Calculated properties

When Ba2ScSe4 (I4/mmm) is calculated with LDA (remark: doubtful: it includes the strain energy of another functional's geometry), the enthalpy of formation is -1.72 eV per atom. When Hf5N8Sn (F-43m) is calculated with HSE06, the density is 10.09 g/cm^3, the average nearest-neighbor distance is 2.113 Å, the cell parameter a is 9.042 Å and the mean first-shell distance at the Hf site is 2.175 Å.